First-principles data

According to r2SCAN with spin–orbit coupling + Boltzmann transport with a constant mean free path, orthorhombic Ni5 P3 Sr1 (space group No. 63) (r2SCAN-relaxed structure, a < c < b) (remark: not checked against measurements) has a transverse orbital magnetoresistance Δρ/ρ (averaged over three axes, with field times mean free path at 100 T nm) of 2.4 %, a transverse orbital magnetoresistance Δρ/ρ (averaged over three axes, with field times mean free path at 1000 T nm) of 61 %, a longitudinal orbital magnetoresistance Δρ/ρ (averaged over three axes, with field times mean free path at 100 T nm) of 1.0 % and a longitudinal orbital magnetoresistance Δρ/ρ (averaged over three axes, with field times mean free path at 1000 T nm) of 15 %. According to r2SCAN with spin–orbit coupling + Boltzmann transport with a constant mean free path, monoclinic Rb1 Te6 (space group No. 15) (relaxed using the r2SCAN functional, b the shortest axis and c the longest) (remark: not checked against measurements; without dispersion, so weakly bound layers or chains may lie too far apart) has a transverse orbital magnetoresistance Δρ/ρ (averaged over three axes, with field times mean free path at 100 T nm) of 2.6 %, a transverse orbital magnetoresistance Δρ/ρ (averaged over three axes, with field times mean free path at 1000 T nm) of 150 %, a longitudinal orbital magnetoresistance Δρ/ρ (averaged over three axes, with field times mean free path at 100 T nm) of 1.4 % and a longitudinal orbital magnetoresistance Δρ/ρ (averaged over three axes, with field times mean free path at 1000 T nm) of 62 %.